Computed values

In₇GaSe₅S₃ in P3m1, trigonal; r2SCAN+D3(BJ); average volume per atom: 27.8 Å3/atom
LiZn₂SbSe₄ in I4̄2m, tetragonal; MACE-MPA-0 (machine-learned potential); frequency of the lowest Γ-point optical mode (negative values denote imaginary frequencies): 48.62 1/cm
Sn₃O₄ in P2₁/c, monoclinic, +1.5% uniaxial strain along [001], other dimensions held; rev-vdW-DF2; energy relative to the unstrained structure: 1.103 meV per atom; applied uniaxial stress (σ > 0 for tension): 1.738 GPa
Mg₂AgF₅ in Cmcm, orthorhombic; PET-MAD-S 1.6 (machine-learned potential); incompressibility: 77 GPa
Sc₃FeGa₃Ge₂ in P6̄2m, hexagonal, +2% biaxial strain in the (10-10) plane, other dimensions held; GGA-PBEsol; near-Fermi-level density of states (DOS, window half-width ≈ 0.2 eV): 0.361 states/eV per atom; energy relative to the unstrained structure: 9.980 meV per atom; mean in-plane stress σ∥ (positive = tensile): 4.673 GPa
BaLiSi in P6₃/mmc, hexagonal; GGA-PBEsol; near-Fermi-level density of states (DOS, window half-width ≈ 0.2 eV): 1.519 states/eV per atom; Voigt–Reuss–Hill shear modulus: 6.40 GPa; polycrystalline Young's modulus (Hill): 17.88 GPa; c11: 50.77 GPa; c12: 23.83 GPa; c13: 25.06 GPa
ZrV₂ in P6/mmm, hexagonal; AM05; near-Fermi-level density of states (DOS, window half-width ≈ 0.2 eV): 1.662 states/eV per atom
V5RhCd2 in P-4m2; MACE-MPA-0 (machine-learned potential); frequency of the lowest Γ-point optical mode (negative values denote imaginary frequencies): 51.75 1/cm
BaAgN in C2/c, monoclinic; HSE06; calculated Eg: 1.16 eV
ordered ZnS₀.₆Se₀.₄ in R3m, rhombohedral, -2.25% uniaxial strain along [0001]; GGA-PBEsol; me*: 0.14 m₀
MgAg₂SiTeSe₃ in P1, triclinic; GGA-PBEsol; calculated Eg: 0.98 eV
Ni₂Pd₄Cu₃In₃ in P3m1, trigonal; r²SCAN; mass per unit volume: 10.15 g/cc; mean NN distance: 2.584 Å; cell length a: 4.364 Å; lattice parameter c: 10.69 Å; average first-shell bond length around the In site: 2.745 Å
InGaWO6 in P-31c, -1.5% uniaxial strain along [0001]; r²SCAN; average volume per atom: 11.4 Å3/atom
Zr₃Ru₃Si₂Ge in P6̄2c, hexagonal; BEEF-vdW (remark: doubtful: it includes the strain energy of another functional's geometry); energy per atom referenced to the P6̄2m-ordered phase with 50% unlike pairs: -47.69 meV per atom
Ag₃AsS₄ in Pmn2₁, orthorhombic, +1% biaxial strain in the (100) plane; GGA-PBEsol (remark: doubtful: the gap is so narrow that the bands may be inverted); harmonic mean of the directional hole effective masses: 0.332 m₀
Hf₃Ta₂C₃N₂ in I4/mmm, tetragonal; AM05; near-Fermi-level density of states (DOS, window half-width ≈ 0.2 eV): 0.303 states/eV per atom